Boltzmann equation in r²SCAN+rVV10 predicts that CdI2-type SiS2 [P-3m1] has a share of the lattice thermal conductivity that is tunnelling between modes at 300 K by the Boltzmann equation in r2SCAN of 0.56 %, a ratio of the best direction's lattice thermal conductivity to the worst's at 300 K by the Boltzmann equation in r2SCAN of 12.07, a lattice thermal conductivity in r2SCAN with dispersion forces at 300 K in the worst direction of 2.949 W/(m K), a mean width of the phonons, as a share of their frequency, in r2SCAN with dispersion forces at 300 K of 1.0 % and a mean lattice thermal conductivity at 300 K by the Boltzmann equation in r2SCAN of 24.72 W/(m K).